{"formula": "amorphous In-Zn oxide (In:Zn = 2:1)", "case": "O atom (bonded to 2 In and 2 Zn; 3.62 Å from the defect) at interstitial H (charge +1; as a hydroxyl; nearest metals In at 2.6 Å, In at 2.6 Å, In at 2.7 Å, Zn at 2.8 Å and Zn at 2.9 Å)", "xc": "LAK on r2SCAN geometries", "remark": "such values missed their lab check; a learned potential made the glass", "¹⁷O C_Q [MHz]": 2.01}
{"formula": "h-BN", "sg": "P63/mmc", "case": "C on B's site next to a vacancy of N, at the measured lattice, charge +1, spin 1/2, about C2v symmetry, nucleus: B with 2 N at 1.42 to 1.47 Å, 2.66 Å from the atom with the most spin, mean of 2 alike", "xc": "PBEsol on HSE06 geometries", "¹¹B isotropic HFCC [MHz]": 115, "¹¹B anisotropic hyperfine constant b (A∥ = a + 2b) [MHz]": 8.47, "¹¹B quadrupolar coupling constant CQ [MHz]": 3.23, "integrated spin magnetization in the atom's Voronoi volume [electrons]": 0.142}
{"formula": "monoclinic zirconium oxide", "case": "complex of an oxygen vacancy and a niobium-for-zirconium substitution, charge -2, spin 1/2, on the O site with 4 Zr at a mean 2.21 Å, about C1 symmetry, nucleus: O with 2 Zr at 2.02 to 2.04 Å and 1 Nb at 2.07 Å, 2.07 Å from the atom with the most spin", "xc": "HSE06", "¹⁷O hyperfine coupling (Axx + Ayy + Azz)/3 [MHz]": -1.78, "A_dip(¹⁷O) (A∥ = A_iso + 2A_dip) [MHz]": -5.11, "integrated spin magnetization in the atom's Voronoi volume [electrons]": 0.042, "p-orbital spin population in the atom's PAW sphere [electrons]": 0.012}
{"formula": "anatase titania", "sg": "I4_1/amd, No. 141", "case": "Au(i) diffusion, path: the lowest for long-range travel, charge +1", "xc": "r2SCAN", "remark": "not checked against measurements", "ΔP_min, lowest principal value of the transition-state elastic dipole tensor less the orientational average of the ground-state one (P > 0 for expansion) [eV]": -6.2, "middle eigenvalue of ΔP = P_saddle − ⟨P_ground state⟩, with ⟨ ⟩ the average over orientations (positive for lattice expansion) [eV]": 2.5, "largest eigenvalue of ΔPij = Pij(saddle) − ⟨Pij(ground state)⟩ averaged over orientations (positive for lattice expansion) [eV]": 17.1}